Task: estimate the N12 result for a neutral O interstitial in CsRbHOCl in Cm (30-atom cell, from the pure elements) (remark: doubtful: it includes the strain energy of another functional's geometry).
Answer: energy of formation 0.54 eV

Task: estimate the r2SCAN+rVV10 result for an isolated sheet of Sc2BiSbTe6 in Pm (1 layer).
Answer: calculated smallest valence-to-conduction band gap at the same k-point 1.346 eV

Q: What does DFT-PBEsol give for the (001) surface of potassium technetium oxide KTcO3 in P21/m (6.5 Å film)?
A: The electron affinity is 2.52 eV.

Task: estimate the SOGGA result for a substitutional W impurity at the U site in barium uranium manganese oxide Ba2UMnO6 in Fm-3m (1 in 4).
Answer: substitution energy E_sub 3.12 eV

Task: estimate the GAM result for the (11-20) surface of ordered ZnS0.2Se0.6Te0.2 in R3m (6.0 Å film).
Answer: ionization energy 5.57 eV

Q: What does SCAN+rVV10 give for a (11-20) film of TaNi2P2 (about 15 Å thick (on the ordered crystal's own axes), with Pt for the outermost Ni)?
A: The density of states N(E) averaged over approximately EF ± 0.2 eV is 0.512 states/eV per atom.

Q: What does DFT-r2SCAN give for CuGeP2 in I-42d?
A: The formation energy per atom is -0.08 eV atom⁻¹.

Q: What does N12 give for a neutral C interstitial defect in Nb-Mo-Al compound Nb5Mo4Al in P4/mmm (40-atom cell, from the pure elements) (remark: doubtful: it includes the strain energy of another functional's geometry)?
A: The energy of formation is 0.37 eV.